Simulation summary

BeK2SnTe4 [I-42m] by r2SCAN+rVV10 -> computed band gap 1.0 eV
ZnAlAsSe [R3m], Fe on Al's site by r2SCAN, against HSE06's band edges -> acceptor level position above Ev 1.39 eV, deepest defect level measured from the nearest band edge 1.02 eV